{"formula": "TiO(C2H3O2)(OH)3(H2O)²⁻ (aq)", "case": "distorted octahedral, singlet, ligand bound by 1 carboxyl O; ligand, in any protonation state: acetate", "xc": "ωB97M-V/SMD//B3LYP-D4 with no outer waters", "Ti–ligand Wiberg bond order (carboxyl O donor)": 0.15, "Wiberg index of the titanium–oxo bond": 1.75, "WBI_min(Ti–OH)": 0.63, "max. WBI(Ti–OH)": 0.69, "Wiberg bond index (WBI) of the Ti–water bond": 0.22}
{"formula": "[Ti(C7H5O2)(OH)3(H2O)2] (solvent: water)", "case": "distorted octahedral, singlet, ligand bound by 1 carboxyl O; ligand, in any protonation state: benzoate", "xc": "ωB97M-V/SMD//B3LYP-D4 with no outer waters", "Ti–ligand Wiberg bond order (carboxyl O donor)": 0.47, "WBI_min(Ti–OH)": 0.93, "max. WBI(Ti–OH)": 1.01, "smallest Wiberg bond order among the Ti–OH2 bonds": 0.21, "greatest Ti–O_w Wiberg index among the water ligands": 0.29}
{"formula": "[Ti(C3H6NO2)(OH)3(H2O)] (solvent: water)", "case": "distorted octahedral, singlet, ligand bound by 1 amine N and 1 carboxyl O; ligand, in any protonation state: L-alaninate", "xc": "ωB97M-V/SMD//B3LYP-D4 with no outer waters", "Ti–ligand Wiberg bond order (carboxyl O donor)": 0.48, "Wiberg index of the titanium–amine nitrogen bond": 0.34, "WBI_min(Ti–OH)": 0.93, "max. WBI(Ti–OH)": 0.98, "Wiberg bond index (WBI) of the Ti–water bond": 0.21}
{"formula": "aqueous [Ti(C2H4NO2)(OH)3(H2O)]", "case": "distorted octahedral, singlet, ligand bound by 1 amine N and 1 carboxyl O; ligand, in any protonation state: glycinate", "xc": "ωB97M-V/SMD//B3LYP-D4 with no outer waters", "Ti–ligand Wiberg bond order (carboxyl O donor)": 0.48, "Wiberg index of the titanium–amine nitrogen bond": 0.34, "WBI_min(Ti–OH)": 0.93, "max. WBI(Ti–OH)": 0.98, "Wiberg bond index (WBI) of the Ti–water bond": 0.22}